First-principles data

Ru_{Ti} in titanium disilicide in Fddd, #70 (a < b < c) was studied in LAK + defect scattering theory (remark: not checked against measurements), where its orientationally averaged specific residual resistivity (dilute limit) equals 24.4 μΩ cm per at.%.
Within RPBE + defect scattering theory, Zn_{Al} in scandium trialuminide in Pm-3m, #221 (remark: not checked against measurements) is found to have a Δρ0/c in the dilute limit of 1.15 μΩ cm per at.%.
Within LAK + defect scattering theory, Zr_{Si} in nickel monosilicide in Pnma, #62 (remark: not checked against measurements) is found to have an orientationally averaged specific residual resistivity (dilute limit) of 22.3 μΩ cm per at.%.
C_{Si} in cobalt disilicide in Fm-3m, #225 was studied in r²SCAN + defect scattering theory (remark: not checked against measurements), where its Δρ0/c in the dilute limit equals 21.9 μΩ cm per at.%.